Calculated properties

* RhSn (P213): the Boltzmann equation for a metal (on r2SCAN's electron-phonon coupling, with PBEsol's spin-orbit correction) mean free path of electrons at 300 K in r2SCAN, with any correction for spin-orbit coupling 11.3 nm, phonon-limited resistivity at 300 K in r2SCAN, with any correction for spin-orbit coupling 51.22 μΩ cm, resistivity at 300 K of a square wire 8 nm wide in r2SCAN, with any correction for spin-orbit coupling 112.6 μΩ cm, Drude lifetime of the electrons at 300 K 29.1 fs, ratio of the highest to the lowest resistivity by direction in r2SCAN, with any correction for spin-orbit coupling 1.00, phonon-limited resistivity at 300 K along the best direction in r2SCAN, with any correction for spin-orbit coupling 51.22 μΩ cm